First-principles data

the gas-phase reaction Ga(NMe2)2 → Ga(NMe2) + NMe2
functional: r2SCAN-D4//PBE0-D3(BJ)
remark: not checked against measurements
enthalpy of bond dissociation at 298 K: 104.1 kJ/mol

gas-phase reaction YBr2 → YBr + Br
functional: CCSD(T)//PBE0-D3(BJ)
remark: not checked against measurements
enthalpy of bond dissociation at 298 K: 404.5 kJ/mol

the gas-phase reaction SiH3(StBu) → SiH3 + StBu
functional: PBE0-D3(BJ)
remark: not checked against measurements
enthalpy of bond dissociation at 298 K: 344.2 kJ/mol
ΔS(298 K, 1 bar) for the reaction: 159 J/(mol K)

gas-phase reaction Zr(NMe2)(OH)3 → Zr(NMe2)(OH)2 + OH
functional: r2SCAN-D4//PBE0-D3(BJ)
remark: not checked against measurements
enthalpy of bond dissociation at 298 K: 501.8 kJ/mol

gas-phase reaction W(OH)5 → W(OH)4 + OH
functional: ωB97M-V//PBE0-D3(BJ)
remark: not checked against measurements
enthalpy of bond dissociation at 298 K: 392.3 kJ/mol
reaction Gibbs energy, Δ_rG, at T = 298 K and p = 1 bar: 348 kJ/mol
reaction Gibbs energy, Δ_rG, at T = 500 K and p = 1 bar: 316 kJ/mol
reaction Gibbs energy, Δ_rG, at T = 700 K and p = 1 bar: 284 kJ/mol

gas-phase reaction Ir(Me-amd)(cod) → Ir(cod) + Me-amd, Me-amd: N,N'-dimethylacetamidinato, cod: 1,5-cyclooctadiene
functional: ωB97M-V//PBE0-D3(BJ)
remark: not checked against measurements; unsure, as CCSD(T) disagrees
enthalpy of bond dissociation at 298 K: 459.6 kJ/mol
reaction Gibbs energy, Δ_rG, at T = 298 K and p = 1 bar: 400 kJ/mol
reaction Gibbs energy, Δ_rG, at T = 500 K and p = 1 bar: 356 kJ/mol
reaction Gibbs energy, Δ_rG, at T = 700 K and p = 1 bar: 311 kJ/mol

gas-phase reaction WCl5(NH3) → WCl5 + NH3
functional: PBE0-D3(BJ)
remark: this method missed its lab check; spin-orbit coupling is treated only roughly
enthalpy of bond dissociation at 298 K: 114.2 kJ/mol
ΔS(298 K, 1 bar) for the reaction: 133 J/(mol K)

gas-phase reaction NiCl → Ni + Cl
functional: ωB97M-V//PBE0-D3(BJ)
remark: unsure, as CCSD(T) disagrees; a ground state's spin is unsure
enthalpy of bond dissociation at 298 K: 374.0 kJ/mol
reaction Gibbs energy, Δ_rG, at T = 298 K and p = 1 bar: 344 kJ/mol
reaction Gibbs energy, Δ_rG, at T = 500 K and p = 1 bar: 324 kJ/mol
reaction Gibbs energy, Δ_rG, at T = 700 K and p = 1 bar: 303 kJ/mol